In<sub>x</sub>Ga<sub>1−x</sub>As (x = 0.3125)/In<sub>0.4375</sub>Ga<sub>0.5625</sub>As<sub>0.75</sub>Sb<sub>0.25</sub> heterojunction (substrate: In<sub>0.375</sub>Al<sub>0.625</sub>As(001)) by HSE06 + spin-orbit coupling -> barrier height for electrons going from In<sub>0.3125</sub>Ga<sub>0.6875</sub>As to In<sub>0.4375</sub>Ga<sub>0.5625</sub>As<sub>0.75</sub>Sb<sub>0.25</sub> 0.0835 eV, barrier height for holes going from In<sub>0.3125</sub>Ga<sub>0.6875</sub>As to In<sub>0.4375</sub>Ga<sub>0.5625</sub>As<sub>0.75</sub>Sb<sub>0.25</sub> -0.350 eV, theoretical energy gap of In<sub>0.3125</sub>Ga<sub>0.6875</sub>As 0.719 eV, theoretical energy gap of In<sub>0.4375</sub>Ga<sub>0.5625</sub>As<sub>0.75</sub>Sb<sub>0.25</sub> 0.453 eV